DFT results

We ran DD-PBE0 on HSE06 geometries on a Ca-for-Ga substitution (Ca_Ga) in wurtzite gallium mononitride (charge 0, spin 1/2, about Cs symmetry, nucleus: Ga with 4 N at 1.94 to 1.96 Å, 3.4 Å from the atom with the most spin, mean of 2 alike) (remark: the sign means little, as η is near 1) and found that its ⁶⁹Ga nuclear quadrupole coupling eQV_zz/h is -5.18 MHz.